Calculated properties

compound	symmetry	system	method	remark	E_surf [J/m^2]
Pt2SnSb(20-21) surface	#187	-	r2SCAN meta-GGA	-	1.0
Li2FeAlO4(100) surface	#7	-	r2SCAN+U	may be polar	1.4
potassium trithiostannate (K2SnS3)	#62	(013) slab	r2SCAN meta-GGA	-	0.3
InGa4N5	I-4	(120) surface	r2SCAN meta-GGA	-	1.9
Mn2Ti2F15(001) surface	#4	-	r2SCAN+U+rVV10	-	0.3
La7Rh6(21-30) surface	#176	-	r2SCAN meta-GGA	-	1.0
Ir2Si(210) surface	#62	-	r2SCAN meta-GGA	-	2.1
LiSr3AlAs2Se2	P2/m	(112) surface	r2SCAN+rVV10	-	0.5
AgMgGaTe3(111) surface	#8	-	r2SCAN+rVV10	-	0.5
YRh5(10-12) surface	#191	-	r2SCAN meta-GGA	-	2.0
LiPd2Sn(110) surface	#225	-	r2SCAN meta-GGA	-	1.0
Zr12Ni13Si11(101) surface	#6	spin-paired calculation	r2SCAN meta-GGA	-	2.0
NaBaAlWO6(100) surface	#216	-	r2SCAN meta-GGA	may be polar	1.2
Nb8O	Fmmm	(311) surface	r2SCAN meta-GGA	-	2.5
Ni16CoSi7O32(110) surface	#215	-	r2SCAN+U	may be polar	2.0
Li2UMo2O10	P-1	(10-1) surface	r2SCAN meta-GGA	-	0.3
Rh3Cu(213) surface	#139	-	r2SCAN meta-GGA	-	2.3
ZrTiTaWN5(0001) surface	#160	-	r2SCAN meta-GGA	-	1.2
HgAl2S4(101) surface	#82	-	r2SCAN meta-GGA	-	0.6
LiAgCd2Ga2S6(210) surface	#7	-	r2SCAN meta-GGA	-	0.5
VRu5Ir2(001) surface	#38	-	r2SCAN meta-GGA	-	3.0
Cu2HgIn2S5	Cm	(71-2) surface	r2SCAN meta-GGA	-	0.5
Lu2ZrN2	P-3m1	(10-12) surface	r2SCAN+rVV10	-	1.6
Tl2HfO3	Pnma	(001) surface	r2SCAN meta-GGA	-	0.2